Simulation summary

When triclinic S2SeTeW2 [P1, #1] is calculated with HSE06+D3(BJ), the bulk modulus K is 72 GPa. We ran PET-OMAD-S (machine-learned potential) on monoclinic CdMgS3Zn [Cm, #8] and found that its lowest Γ-point phonon frequency excluding acoustic modes (imaginary reported as negative) is 62.85 cm⁻¹.